Simulation summary

formula, symmetry, case, functional, result
HfRu2Si2, I4/mmm, "(100) surface, 8.1 Å film", DFT-r2SCAN, mean distance to the nearest neighbour 2.449 Å; distance between the film's outermost nuclei 6.239 Å; shortest distance between two atoms 2.308 Å
HfUN2, P4/mmm, -, DFT-PBEsol, density 14.63 g/cm³; mean distance to the nearest neighbour 2.314 Å; mean distance from U to its 6 nearest neighbours 2.328 Å; mean distance from Hf to its 6 nearest neighbours 2.328 Å
Ba2SrLa4O9, #146, -, DFT-HSE06, formation energy -3.19 eV per atom
Mn2FeAs(110), #216, 4.0 Å thick, PET-OMat-S (machine-learned potential), surface energy 1.38 J/m²
Ba2Sr3Ga5Sn, #187, "V_Ga× center (3-fold site), relative to the pure elements, supercell of 33 atoms", PET-OMat-S (machine-learned potential), formation energy 1.51 eV
CaPdCuGa2, #119, -, DFT (LDA), bulk modulus 84 GPa
CsClF6, R-3, "(11-20) surface, 7.9 Å film", DFT-HSE06, calculated band gap 4.93 eV
Mg3In2Ga, Cmmm, "(010) surface, 20.4 Å film", DFT-PBEsol, surface energy 0.71 J/m²